{"compound": "Au2SnTe3", "space_group": "P-3m1", "method": "r2SCAN+rVV10", "real relative permittivity (n² − k²) at 633 nm": -21, "ε″(633 nm)": 22}
{"compound": "Sc2NiPt", "space_group": "Fm-3m", "method": "r²SCAN", "real relative permittivity (n² − k²) at 633 nm": -2.8, "ε″(633 nm)": 7.2}
{"compound": "HfZr2Pd5", "space_group": "Pbam", "method": "r²SCAN", "real relative permittivity (n² − k²) at 633 nm": -0.20, "ε″(633 nm)": 15}
{"compound": "Ca2Cu3AgP4", "space_group": "P-4m2", "method": "r²SCAN", "real relative permittivity (n² − k²) at 633 nm": 4.8, "ε″(633 nm)": 4.7}